## 3R-LaCuO2, Cr_Cu, 1 in 8
r2SCAN results
substitutional energy: 0.07 eV

## FrAlGe in P4/nmm
PBEsol results
D(E) averaged from about 0.2 eV below to about 0.2 eV above EF: 0.127 states/eV per atom
Voigt–Reuss–Hill shear modulus: 11.95 GPa
Young's modulus E in the Hill approximation: 27.22 GPa
c11: 47.51 GPa
c12: 11.21 GPa
c13: 6.71 GPa

## TaMn2Ga in Fm-3m, cubic
vdW-DF-cx results
D(E) averaged from about 0.4 eV below to about 0.4 eV above EF: 0.886 states/eV per atom
spin polarization P close to the Fermi level: -70.26 %
largest single-site spin moment (m_max): 1.203 μ_B

## InAlO3 in R3c, rhombohedral, (11-20) surface, 7.7 Å film
r2SCAN results
E_surf: 1.50 J m-2

## aluminium sulphide (Al2S3) in R-3c, rhombohedral
OFR2 results
calculated Eg: 2.60 eV
expt.: Al2S3 (α, P61): band gap 4.1 eV (300 K)

## Sr2Pt4Ga3Bi in C222, orthorhombic, V_Sr^0, 30-atom cell, from the pure elements
MS-PBEl results
remark: doubtful: it includes the strain energy of another functional's geometry
formation energy: 3.64 eV

## Hf2Sn2S7Se in Pm, neutral S vacancy (site 7 of 7), 24-atom cell, from the pure elements
r²SCAN+D3(BJ) results
formation energy: 2.47 eV

## Co4Pt3Pd in P4/mmm, tetragonal, Ir_Pt (site 1 of 2), 16.7% Ir
LDA (VWN) results
D(E) averaged from about 0.4 eV below to about 0.4 eV above EF: 1.336 states/eV per atom
spin polarization P close to the Fermi level: -39.88 %
M_tot per cell: 16.75 μ_B
largest single-site spin moment (m_max): 1.831 μ_B

## Ti3C2O in C2/m, (010) surface, 9.1 Å film
BEEF-vdW results
D(E) averaged from about 0.2 eV below to about 0.2 eV above EF: 0.499 states/eV per atom

## SrCaS2O8 in P-3m1, trigonal, Cl_O (1-fold site), 1 in 24
r2SCAN results
lattice parameter a: 5.314 Å
unit-cell edge length c: 7.475 Å
mean separation between the doped site and its nearest neighbour (NN): 2.582 Å
relative change in mean atomic volume: 2.782 %

## Ba2Ir2SnSi in P4mm, tetragonal, V_Ir^0, 24-atom cell, from the pure elements
r2SCAN results
remark: doubtful: it includes the strain energy of another functional's geometry
formation energy: 1.21 eV

## RhCoZnGa in F-43m, Pb substituting for Ga, 1 in 8
LDA results
D(E) averaged from about 0.4 eV below to about 0.4 eV above EF: 0.595 states/eV per atom